Simulation summary

single adatom of Cu on W(110) with one quarter of its top-layer sites taken by Mo / r²SCAN+rVV10 (remark: the added element's arrangement is assumed) / shortest interatomic distance to W at the top of the lowest hopping barrier 2.47 Å / adatom height at the transition state of the easiest hop, relative to the clean surface's outermost atom 2.02 Å / Bader charge at the transition state for the most favourable hop -0.18 e / absolute value of the Hirshfeld-projected spin moment on the adatom, easiest-hop TS 0.00 μB